We ran r²SCAN+rVV10 on the band of the symmetric Si-H stretch of SiH3 bonded to Si (one mode per cell) at the reacting site after the step Si2H6(g) → Si2H5* + H* (at an adatom and the nearest rest atom (bare Si and bare Si)) on clean Si(111)-2×2 with adatoms (1.5 nm² cell) (remark: not checked against measurements; the product may have lower forms) and found that its surface-normal component of the infrared intensity per cell is 0.0 km/mol.
We ran r²SCAN + harmonic transition-state theory on an N vacancy near the interface of HfO2 on GaN(0001) (4.1 Å into the GaN from interface 1, the Ga face, (0001), of GaN against HfO2, total charge +2, reaction: H in the N vacancy → the vacancy + H on a nearby anion) (remark: one path at one site in one model; only H's modes are counted; no tunnelling; not checked against measurements) and found that its factor by which the forward reaction is faster with hydrogen than with deuterium at 125 °C is 1.2, its factor by which the forward reaction is faster with hydrogen than with deuterium at 400 °C is 1.3, its H/D KIE for the reverse step at 125 °C is 4.3 and its H/D KIE for the reverse step at 400 °C is 2.5.
When a Zn atom (with a share of the trapped electrons; neighbours O at 1.97, 2.04 and 2.36 Å; nearest metal Zn at 2.51 Å; 1.59 Å from the defect) at an O vacancy with one H 2.2 Å away (charge -1; as H on metal; the missing O was bonded to 1 In and 3 Zn; the metals nearest to the vacant site are Zn at 1.6 Å, In at 1.9 Å, Zn at 2.1 Å, Zn at 2.2 Å and Zn at 3.2 Å) in indium zinc oxide (amorphous, 1 In per 3 Zn) is calculated with HSE06 on r²SCAN geometries (remark: such values missed their lab check; a learned potential made the glass; the structure isn't a minimum in HSE06; it may ionize in a larger cell; metals trap two of the electrons, and in HSE06 such forms are almost never as stable as charge +1), the ⁶⁷Zn quadrupole coupling C_Q (eQV_zz/h) is 26.8 MHz and the electric field gradient asymmetry parameter is 0.67.
We ran rev-vdW-DF2 on an ordered monolayer of the carboxylic acid C7HF5O2 (R-COOH → RCOO* + H*, R = pentafluorophenyl, H* on a surface anion) on clean Cu2O(111) (2.15 molecules per nm², 2 per cell) (remark: a non-stoichiometric surface may be more stable; protons moved, so the layer isn't quite the equation's product; includes a rearrangement of the surface) and found that its mean number of adsorbate–substrate bonds is 1 per molecule and its bond length ⟨r(O_mol–Cu_surf)⟩ is 1.85 Å.